DFT results

crystal, symmetry, functional, remark, result
triclinic Co(PF₆)₂, "P1̄, no. 2", r2SCAN+U+rVV10, -, elastic constant C11 52.5 GPa; elastic constant C12 16.6 GPa; elastic constant C13 14.8 GPa; elastic constant C22 82.8 GPa; elastic constant C23 19.5 GPa; elastic constant C33 40.9 GPa
monoclinic CsRb₃Cd₂Pb₂, "Pm, no. 6", r2SCAN meta-GGA, -, elastic constant C46 3.1 GPa
triclinic CaBiVO₅, "P1̄, no. 2", r2SCAN meta-GGA, -, elastic constant C24 -11.0 GPa; elastic constant C25 3.2 GPa; elastic constant C26 4.6 GPa; elastic constant C34 -2.8 GPa; elastic constant C35 -17.4 GPa; elastic constant C36 -21.4 GPa
monoclinic Mg₂FeTa₂O₈, "C2/c, no. 15", r2SCAN+U, -, elastic constant C46 -0.9 GPa
Be2Br3Cl, Cm, r2SCAN+rVV10, -, elastic constant C46 2.0 GPa
orthorhombic MoCrCoIr, "Pmmm, no. 47", r2SCAN meta-GGA, -, elastic constant C44 141 GPa; elastic constant C55 169 GPa; elastic constant C66 199 GPa
orthorhombic La₂Mg₄RuAg, "Amm2, no. 38", r2SCAN meta-GGA, -, elastic constant C44 20.6 GPa; elastic constant C55 25.9 GPa; elastic constant C66 38.6 GPa
monoclinic In(O₂)F₄, "C2/m, no. 12", r2SCAN+rVV10, -, elastic constant C11 169 GPa; elastic constant C12 56.6 GPa; elastic constant C13 35.6 GPa; elastic constant C22 164 GPa; elastic constant C23 26.3 GPa; elastic constant C33 143 GPa
monoclinic C₄H₆CdO₂S₄, "C2/c, no. 15", r2SCAN+rVV10, -, elastic constant C44 8.1 GPa; elastic constant C55 9.1 GPa; elastic constant C66 13.3 GPa; elastic constant C15 -3.7 GPa; elastic constant C25 3.4 GPa; elastic constant C35 -1.8 GPa
monoclinic Na₃AlSe₃, "P2₁/c, no. 14", r2SCAN+rVV10, -, elastic constant C11 42.3 GPa; elastic constant C12 14.4 GPa; elastic constant C13 19.5 GPa; elastic constant C22 41.9 GPa; elastic constant C23 19.6 GPa; elastic constant C33 42.9 GPa
CaAg2Au4Sn, R-3m, r2SCAN meta-GGA, elastically unstable, elastic constant C11 114 GPa; elastic constant C12 81.7 GPa; elastic constant C13 64.0 GPa; elastic constant C33 144 GPa; elastic constant C44 -4.0 GPa; elastic constant C14 -5.3 GPa
SrAg3Al, Cmcm, r2SCAN meta-GGA, elastically unstable, elastic constant C44 -3.8 GPa; elastic constant C55 23.7 GPa; elastic constant C66 31.2 GPa